Computed values

r2SCAN meta-GGA predicts that tetragonal Sn$_{2}$ZrPbO$_{6}$ in #99 (at 5 GPa) has a computed energy band gap of 2.16 eV.

HSE06 hybrid DFT predicts that orthorhombic KNbO$_{3}$ (potassium metaniobate) in #38 has a computed E$_{g}$^dir of 4.547 eV.

DFT (PBEsol) predicts that tetragonal CrCoPt$_{6}$ in #99 ((001) plane strained biaxially by +1%) has a V/N of 14.4 A^3/atom.

HSE06+D3(BJ) predicts that triclinic Zr$_{3}$S$_{2}$Te$_{2}$Se$_{2}$ in #1 (53% unlike-species pairs, P1 ordering) (remark: doubtful: it includes the strain energy of another functional's geometry) has a total energy minus that of the P1 configuration in which 67% of pairs are unlike of 0.665 meV/atom.

DFT (PBEsol) gives tetragonal CrTaF$_{6}$ in #123 (67% unlike-species pairs, P4/mmm ordering) an average DOS within approximately ±0.4 eV of the Fermi level of 0.480 states/eV per atom, an electron spin polarization in an energy window around E$_{F}$ of 12.90 %, a largest atomic spin magnetic moment of 3.674 μB and a total energy with respect to the Fm$\bar{3}$m-ordered phase of 15.49 meV/atom.

DFT (PBEsol) gives trigonal Fe$_{5}$Sn in #164 a V/N of 12.4 A^3/atom.

PBEsol+DMFT predicts that hexagonal Ti$_{5}$Al$_{4}$ in #193 has a computed energy band gap of 0.00 eV.

DFT (PBEsol) predicts that MnVO4 in Cmmm has an enthalpy of formation of -2.14 eV per atom.

MACE-MPA-0 (machine-learned potential) gives cubic Nb$_{15}$Ga in #221 (remark: without LO-TO splitting) a top zone-centre optical mode of 211 1/cm.

SevenNet-l3i5 (machine-learned potential) predicts that hexagonal NaNi$_{2}$Ga in #194 has an isotropic shear modulus μ (Hill approximation) of 21.30 GPa, a polycrystalline Young's modulus (Hill) of 55.80 GPa, an elastic tensor component C$_{11}$ of 171.5 GPa, an elastic tensor component C$_{12}$ of 82.64 GPa, an elastic tensor component C$_{13}$ of -5.97 GPa and an elastic tensor component C$_{33}$ of 58.49 GPa.

HSEsol gives orthorhombic W$_{3}$MoSe$_{6}$Te$_{2}$ in #25 a computed E$_{g}$^dir of 1.208 eV.

DFT (PBEsol) predicts that cubic Ta$_{3}$NbFe$_{4}$Co$_{4}$Ga$_{4}$ in #215 (at 6 GPa) has a net magnetization of 0.25 Bohr magnetons per atom.